ωB97M-V/C-PCM//B3LYP-D4 run on scission of the B–O bond in the borosilicate glass model cluster B(OH)F-OSi(OH)3 by aqueous H2F3⁻, associative pathway, 3 additional explicit waters, etchant concentration 1 mol/L (remark: this method missed its lab check) finished: Gibbs energy of the reactant complex relative to the separated reactants (25 °C) = 21.4 kJ/mol, Gibbs energy of the first transition state relative to the separated reactants (B-F forms and 2 H transfers, 25 °C) = 34.4 kJ/mol, Gibbs energy of the intermediate relative to the separated reactants (adduct, 25 °C) = -12.7 kJ/mol, Gibbs energy of the product complex relative to the separated reactants (25 °C) = -10.7 kJ/mol
ωB97M-V/SMD//B3LYP-D4 run on the aqueous cleavage of the Si-O bond of Si(OH)2-O in the ring Si(OH)2O(SiH2O) (a cluster model of strained SiO2) by H2PO4⁻, 3 further explicit waters, etchant at 1 mol/L, associative path (remark: this method missed its lab check) finished: Gibbs energy of the reactant complex relative to the separated reactants (25 °C) = -0.1 kJ/mol, Gibbs energy of the first transition state relative to the separated reactants (Si-O forms, 25 °C) = 5.1 kJ/mol, Gibbs energy of the intermediate relative to the separated reactants (adduct, 25 °C) = -16.5 kJ/mol, Gibbs energy of the second transition state relative to the separated reactants (Si-O breaks, 25 °C) = -6.2 kJ/mol, Gibbs energy of the product complex relative to the separated reactants (25 °C) = -97.2 kJ/mol
PBE0-D3(BJ)/SMD//B3LYP-D4 run on cleavage of the Ge–Ge bond in the Ge cluster model GeH2(OH)-GeH3 by aqueous NH2O⁻, associative pathway, 3 additional explicit waters, etchant concentration 1 mol/L (remark: this method missed its lab check) finished: Gibbs energy of the reactant complex relative to the separated reactants (25 °C) = 3.9 kJ/mol, Gibbs energy of the first intermediate relative to the separated reactants (adduct, 25 °C) = 10.5 kJ/mol, Gibbs energy of the second transition state relative to the separated reactants (Ge-Ge breaks, 25 °C) = 66.2 kJ/mol, Gibbs energy of the second intermediate relative to the separated reactants (with the bond broken and a new group on the center, 25 °C) = 50.3 kJ/mol, Gibbs energy of the third transition state relative to the separated reactants (H transfer, 25 °C) = 76.6 kJ/mol, Gibbs energy of the product complex relative to the separated reactants (25 °C) = 17.5 kJ/mol
ωB97M-V/C-PCM//B3LYP-D4 run on aqueous cleavage of the Si-O bond of Si(OH)3-OSO2OH (a cluster model of SiO2 in sulfuric acid) by H3PO4 with H3O⁺, associative reaction path, 1 M etchant as a preformed complex, 3 added explicit waters (remark: this method missed its lab check) finished: Gibbs energy of the reactant complex relative to the separated reactants (25 °C) = 9.9 kJ/mol, Gibbs energy of the first transition state relative to the separated reactants (Si-O forms and H transfer, 25 °C) = 44.4 kJ/mol, Gibbs energy of the first intermediate relative to the separated reactants (adduct, 25 °C) = 38.4 kJ/mol, Gibbs energy of the second transition state relative to the separated reactants (H transfer, 25 °C) = 27.2 kJ/mol, Gibbs energy of the second intermediate relative to the separated reactants (adduct, 25 °C) = 18.0 kJ/mol, Gibbs energy of the third transition state relative to the separated reactants (Si-O breaks, 25 °C) = 21.8 kJ/mol
LC-ωPBE-D3(BJ)/SMD//B3LYP-D4 run on Si–Ge bond cleavage in SiH3-GeH3 (SiGe cluster model) by HF2⁻ and NH4⁺ in aqueous solution, associative reaction path, 1 M etchant as a preformed complex, 3 added explicit waters (remark: this method missed its lab check) finished: Gibbs energy of the reactant complex relative to the separated reactants (25 °C) = 26.9 kJ/mol, Gibbs energy of the first transition state relative to the separated reactants (Si-F forms and 2 H transfers, 25 °C) = 73.5 kJ/mol, Gibbs energy of the first intermediate relative to the separated reactants (adduct, 25 °C) = 67.4 kJ/mol, Gibbs energy of the second intermediate relative to the separated reactants (with the bond broken and a new group on the center, 25 °C) = 96.0 kJ/mol, Gibbs energy of the third transition state relative to the separated reactants (H transfer, 25 °C) = 90.8 kJ/mol, Gibbs energy of the product complex relative to the separated reactants (25 °C) = -52.2 kJ/mol
r2SCAN-D4/SMD//B3LYP-D4 run on the aqueous cleavage of the Si-B bond of SiH2(OH)-BH3⁻ (a cluster model of boron-doped silicon) by NH2O⁻, 3 further explicit waters, etchant at 1 mol/L, direct path with no adduct (remark: this method missed its lab check; continuum solvation is poor at so high a charge) finished: Gibbs energy of the reactant complex relative to the separated reactants (25 °C) = 6.8 kJ/mol, Gibbs energy of the first transition state relative to the separated reactants (H transfer, 25 °C) = 100.1 kJ/mol, Gibbs energy of the intermediate relative to the separated reactants (with the bond whole, 25 °C) = 58.5 kJ/mol, Gibbs energy of the second transition state relative to the separated reactants (Si-O forms and Si-B breaks, 25 °C) = 64.7 kJ/mol, Gibbs energy of the product complex relative to the separated reactants (25 °C) = -91.1 kJ/mol
PBE0-D3(BJ)/SMD//B3LYP-D4 run on aqueous cleavage of the Si-O bond of SiF3-OAl(OH)3⁻ (a cluster model of a silicate of Al) by water, associative pathway in pure water, 3 extra explicit H2O (remark: this method missed its lab check; includes the metal's uptake of water; the metal may hold too few waters; forms with a further bridge, which can be much lower, were left out) finished: Gibbs energy of the reactant complex relative to the separated reactants (25 °C) = 3.6 kJ/mol, Gibbs energy of the first transition state relative to the separated reactants (Si-O forms, 25 °C) = 21.0 kJ/mol, Gibbs energy of the first intermediate relative to the separated reactants (adduct, 25 °C) = 11.8 kJ/mol, Gibbs energy of the second transition state relative to the separated reactants (H transfer, 25 °C) = 24.6 kJ/mol, Gibbs energy of the second intermediate relative to the separated reactants (adduct, 25 °C) = 5.8 kJ/mol, Gibbs energy of the third transition state relative to the separated reactants (H transfer, 25 °C) = 13.4 kJ/mol
LC-ωPBE-D3(BJ)/SMD//B3LYP-D4 run on aqueous-phase scission of the silicon–oxygen bond in Si(OH)F2-OSiH3 (a molecular model for SiO2) by H3PO4, associative pathway, 6 additional explicit waters, etchant concentration 1 mol/L (remark: this method missed its lab check) finished: Gibbs energy of the reactant complex relative to the separated reactants (25 °C) = 14.4 kJ/mol, Gibbs energy of the first transition state relative to the separated reactants (Si-O forms, 25 °C) = 30.1 kJ/mol, Gibbs energy of the first intermediate relative to the separated reactants (adduct, 25 °C) = 22.1 kJ/mol, Gibbs energy of the second intermediate relative to the separated reactants (adduct, 25 °C) = 51.4 kJ/mol, Gibbs energy of the product complex relative to the separated reactants (25 °C) = 34.8 kJ/mol
ωB97M-V/SMD//B3LYP-D4 run on the aqueous cleavage of the Si-N bond of Si(NH2)(OH)2-N(SiH3)2 (a cluster model of silicon nitride) by H3PO4 with H3O⁺, 3 further explicit waters, etchant at 1 mol/L, its parts already together, associative path (remark: this method missed its lab check) finished: Gibbs energy of the reactant complex relative to the separated reactants (25 °C) = -11.2 kJ/mol, Gibbs energy of the first transition state relative to the separated reactants (Si-O forms, 25 °C) = -2.2 kJ/mol, Gibbs energy of the first intermediate relative to the separated reactants (adduct, 25 °C) = -26.9 kJ/mol, Gibbs energy of the second transition state relative to the separated reactants (2 H transfers, 25 °C) = 21.0 kJ/mol, Gibbs energy of the second intermediate relative to the separated reactants (adduct, 25 °C) = -21.1 kJ/mol, Gibbs energy of the third transition state relative to the separated reactants (Si-N breaks, 25 °C) = -12.5 kJ/mol
ωB97M-V/C-PCM//B3LYP-D4 run on aqueous cleavage of the Si-O bond of Si(OH)3-OSO2OH (a cluster model of SiO2 in sulfuric acid) by OH⁻ with N(CH3)4⁺, associative reaction path, 1 M etchant as a preformed complex, 3 added explicit waters (remark: this method missed its lab check) finished: Gibbs energy of the reactant complex relative to the separated reactants (25 °C) = -151.7 kJ/mol, Gibbs energy of the first transition state relative to the separated reactants (Si-O forms, 25 °C) = -114.0 kJ/mol, Gibbs energy of the intermediate relative to the separated reactants (adduct, 25 °C) = -111.8 kJ/mol, Gibbs energy of the product complex relative to the separated reactants (25 °C) = -158.7 kJ/mol
ωB97M-V/SMD//B3LYP-D4 run on aqueous-phase scission of the zirconium–oxygen bond in Zr(OH)3-OZr(OH)3 (a molecular model for ZrO2) by HF, no extra explicit H2O, [etchant] = 1 M, pathway where the new group coordinates to the metal first (remark: this method missed its lab check; includes the metal's uptake of water; the metal may hold too few waters; forms with a further bridge, which can be much lower, were left out) finished: Gibbs energy of the reactant complex relative to the separated reactants (25 °C) = -14.1 kJ/mol, Gibbs energy of the first transition state relative to the separated reactants (Zr-F forms and H transfer, 25 °C) = -10.9 kJ/mol, Gibbs energy of the first intermediate relative to the separated reactants (with the bond whole and a new group other than water on the metal, 25 °C) = -75.8 kJ/mol, Gibbs energy of the second transition state relative to the separated reactants (H transfer, 25 °C) = -11.2 kJ/mol, Gibbs energy of the second intermediate relative to the separated reactants (with the bond whole and a new group other than water on the metal, 25 °C) = -57.8 kJ/mol, Gibbs energy of the third transition state relative to the separated reactants (Zr-O breaks, 25 °C) = -20.6 kJ/mol
ωB97M-V/SMD//B3LYP-D4 run on the aqueous cleavage of the Si-Ge bond of Si(OH)2-Ge on an edge of a ten-atom cage cut from silicon and capped with H, as on a (100) face, with Si elsewhere (a cluster model of SiGe) by water, 3 further explicit waters, in pure water, associative path (remark: this method missed its lab check) finished: Gibbs energy of the reactant complex relative to the separated reactants (25 °C) = 8.0 kJ/mol, Gibbs energy of the first transition state relative to the separated reactants (Si-O forms, 25 °C) = 48.7 kJ/mol, Gibbs energy of the first intermediate relative to the separated reactants (adduct, 25 °C) = 45.9 kJ/mol, Gibbs energy of the second transition state relative to the separated reactants (Si-Ge breaks and H transfer, 25 °C) = 48.4 kJ/mol, Gibbs energy of the second intermediate relative to the separated reactants (with the bond broken and a new group on the center, 25 °C) = 42.6 kJ/mol, Gibbs energy of the third transition state relative to the separated reactants (2 H transfers, 25 °C) = 47.0 kJ/mol
ωB97M-V/C-PCM//B3LYP-D4 run on aqueous Ge–Ge hydrolysis of the germanium model cluster GeH2(GeH3)–GeH3, 1 further explicit water, in pure water, direct path with no adduct (remark: this method missed its lab check) finished: Gibbs energy of the reactant complex relative to the separated reactants (25 °C) = 32.5 kJ/mol, Gibbs energy of the transition state relative to the separated reactants (Ge-O forms, Ge-Ge breaks and H transfer, 25 °C) = 192.0 kJ/mol, Gibbs energy of the product complex relative to the separated reactants (25 °C) = 48.4 kJ/mol
ωB97M-V/C-PCM//B3LYP-D4 run on aqueous cleavage of the Ge-N bond of Ge(OH)3-NHGeH3 (a cluster model of germanium oxynitride) by H2O2 (keeping its O-O bond), associative pathway, 3 additional explicit waters, etchant concentration 1 mol/L (remark: this method missed its lab check) finished: Gibbs energy of the reactant complex relative to the separated reactants (25 °C) = 21.3 kJ/mol, Gibbs energy of the first transition state relative to the separated reactants (Ge-O forms and 2 H transfers, 25 °C) = 64.8 kJ/mol, Gibbs energy of the first intermediate relative to the separated reactants (adduct, 25 °C) = -0.8 kJ/mol, Gibbs energy of the second transition state relative to the separated reactants (Ge-O forms and 3 H transfers, 25 °C) = 59.8 kJ/mol, Gibbs energy of the second intermediate relative to the separated reactants (adduct, 25 °C) = 24.0 kJ/mol, Gibbs energy of the third transition state relative to the separated reactants (Ge-O breaks, 25 °C) = 31.8 kJ/mol
ωB97M-V/C-PCM//B3LYP-D4 run on the aqueous cleavage of the Si-O bond of Si(OSi(OH)3)F2-OSi(OH)3 (a cluster model of SiO2) by HF2⁻, 3 further explicit waters, etchant at 1 mol/L, associative path (remark: this method missed its lab check) finished: Gibbs energy of the reactant complex relative to the separated reactants (25 °C) = -7.8 kJ/mol, Gibbs energy of the first transition state relative to the separated reactants (Si-F forms, 25 °C) = 23.0 kJ/mol, Gibbs energy of the first intermediate relative to the separated reactants (adduct, 25 °C) = -7.1 kJ/mol, Gibbs energy of the second transition state relative to the separated reactants (Si-F forms and H transfer, 25 °C) = 17.1 kJ/mol, Gibbs energy of the second intermediate relative to the separated reactants (adduct, 25 °C) = -1.3 kJ/mol, Gibbs energy of the third intermediate relative to the separated reactants (adduct, 25 °C) = -14.1 kJ/mol
ωB97M-V/SMD//B3LYP-D4 run on NH3-mediated water attack that cleaves the Si–C bond of Si(OH)F2-CH3 (a molecular model of a low-κ organosilicate) in aqueous solution, associative pathway, 3 additional explicit waters, etchant concentration 1 mol/L (remark: this method missed its lab check) finished: Gibbs energy of the reactant complex relative to the separated reactants (25 °C) = 10.6 kJ/mol, Gibbs energy of the first transition state relative to the separated reactants (Si-O forms and H transfer, 25 °C) = 46.4 kJ/mol, Gibbs energy of the intermediate relative to the separated reactants (adduct, 25 °C) = 6.4 kJ/mol, Gibbs energy of the second transition state relative to the separated reactants (Si-C breaks and H transfer, 25 °C) = 147.9 kJ/mol, Gibbs energy of the product complex relative to the separated reactants (25 °C) = -78.2 kJ/mol
ωB97M-V/SMD//B3LYP-D4 run on aqueous reaction of water with the Al2O3 model cluster Al(OH)F(H2O)-OAl(OH)2(H2O) that breaks the Al–O bond, model with 3 extra explicit waters, bond hydrolysis in pure water (remark: this method missed its lab check; includes the metal's uptake of water; the metal may hold too few waters; forms with a further bridge, which can be much lower, were left out) finished: Gibbs energy of the reactant complex relative to the separated reactants (25 °C) = -25.2 kJ/mol, Gibbs energy of the product complex relative to the separated reactants (25 °C) = -12.0 kJ/mol
ωB97M-V/C-PCM//B3LYP-D4 run on aqueous F⁻ attack on cluster-modeled low-k organosilicate (Si(CH3)(OH)2-OSiH3) with Si-O bond rupture, no extra explicit waters, [etchant] = 1 mol/L, by an associative mechanism (remark: this method missed its lab check; with so few waters the separated reactants lie too high, so the etchant seems too reactive) finished: Gibbs energy of the reactant complex relative to the separated reactants (25 °C) = -37.9 kJ/mol, Gibbs energy of the first transition state relative to the separated reactants (Si-F forms, 25 °C) = -8.1 kJ/mol, Gibbs energy of the intermediate relative to the separated reactants (adduct, 25 °C) = -28.7 kJ/mol, Gibbs energy of the second transition state relative to the separated reactants (Si-O breaks, 25 °C) = -1.3 kJ/mol, Gibbs energy of the product complex relative to the separated reactants (25 °C) = -20.4 kJ/mol
ωB97M-V/SMD//B3LYP-D4 run on NH3-assisted hydrolysis of the Ge-H bond in GeH2(GeH3)-H, a Ge cluster model, in water, adduct-free direct pathway, 1 M etchant, 3 added explicit waters (remark: this method missed its lab check) finished: Gibbs energy of the reactant complex relative to the separated reactants (25 °C) = 28.5 kJ/mol, Gibbs energy of the transition state relative to the separated reactants (Ge-O forms, Ge-H breaks and H transfer, 25 °C) = 149.9 kJ/mol, Gibbs energy of the product complex relative to the separated reactants (25 °C) = 30.9 kJ/mol
PBE0-D3(BJ)/SMD//B3LYP-D4 run on the aqueous cleavage of the Si-O bond of Si(OSiH3)3-OH (a cluster model of SiO2) by water (helped by ethylenediamine), 3 further explicit waters, etchant at 1 mol/L, associative path (remark: this method missed its lab check) finished: Gibbs energy of the reactant complex relative to the separated reactants (25 °C) = -14.1 kJ/mol, Gibbs energy of the first transition state relative to the separated reactants (Si-O forms and H transfer, 25 °C) = 47.9 kJ/mol, Gibbs energy of the first intermediate relative to the separated reactants (adduct, 25 °C) = 39.6 kJ/mol, Gibbs energy of the second intermediate relative to the separated reactants (adduct, 25 °C) = 22.8 kJ/mol, Gibbs energy of the third transition state relative to the separated reactants (H transfer, 25 °C) = 42.7 kJ/mol, Gibbs energy of the third intermediate relative to the separated reactants (adduct, 25 °C) = 39.2 kJ/mol
PBE0-D3(BJ)/SMD//B3LYP-D4 run on NH3-mediated oxidation of the Ge-H linkage of cluster Ge(GeH3)3-H (Ge model) by H2O2 in H2O, 3 additional explicit water molecules, 1 M preassociated etchant, single-step oxidation (remark: this method missed its lab check) finished: Gibbs energy of the reactant complex relative to the separated reactants (25 °C) = 20.4 kJ/mol, Gibbs energy of the transition state relative to the separated reactants (Ge-O forms, H-O forms, Ge-H breaks, O-O breaks and H transfer, 25 °C) = 120.0 kJ/mol, Gibbs energy of the product complex relative to the separated reactants (25 °C) = -328.2 kJ/mol
LC-ωPBE-D3(BJ)/SMD//B3LYP-D4 run on aqueous cleavage of the Si-O bond of Si(OSiH3)3-OH (a cluster model of SiO2) by OH⁻ with N(CH3)4⁺, associative reaction path, 1 M etchant as a preformed complex, 3 added explicit waters (remark: this method missed its lab check) finished: Gibbs energy of the reactant complex relative to the separated reactants (25 °C) = -24.7 kJ/mol, Gibbs energy of the first transition state relative to the separated reactants (Si-O forms and H transfer, 25 °C) = 43.2 kJ/mol, Gibbs energy of the intermediate relative to the separated reactants (adduct, 25 °C) = -7.2 kJ/mol, Gibbs energy of the second transition state relative to the separated reactants (Si-O breaks and H transfer, 25 °C) = 41.5 kJ/mol, Gibbs energy of the product complex relative to the separated reactants (25 °C) = -24.9 kJ/mol
ωB97M-V/SMD//B3LYP-D4 run on aqueous-phase scission of the silicon–germanium bond in Si(OH)2F-GeH3 (a molecular model for SiGe) by HF, associative pathway, 3 additional explicit waters, etchant concentration 1 mol/L (remark: this method missed its lab check) finished: Gibbs energy of the reactant complex relative to the separated reactants (25 °C) = 19.6 kJ/mol, Gibbs energy of the first transition state relative to the separated reactants (Si-F forms and 2 H transfers, 25 °C) = 36.7 kJ/mol, Gibbs energy of the first intermediate relative to the separated reactants (adduct, 25 °C) = 24.7 kJ/mol, Gibbs energy of the second transition state relative to the separated reactants (Si-Ge breaks, 25 °C) = 58.8 kJ/mol, Gibbs energy of the second intermediate relative to the separated reactants (with the bond broken and a new group on the center, 25 °C) = 46.6 kJ/mol, Gibbs energy of the product complex relative to the separated reactants (25 °C) = -98.0 kJ/mol
LC-ωPBE-D3(BJ)/SMD//B3LYP-D4 run on the aqueous cleavage of the W-N bond of WO2(OH)-NHWO2OH (a cluster model of the oxidised surface of a nitride of W) by acid hydrolysis with H3O⁺, 3 further explicit waters, etchant at 1 mol/L, hydrolysis (remark: this method missed its lab check; includes the metal's uptake of water; the metal may hold too few waters; forms with a further bridge, which can be much lower, were left out) finished: Gibbs energy of the reactant complex relative to the separated reactants (25 °C) = -51.0 kJ/mol, Gibbs energy of the transition state relative to the separated reactants (W-N breaks, 25 °C) = -5.8 kJ/mol, Gibbs energy of the product complex relative to the separated reactants (25 °C) = -95.7 kJ/mol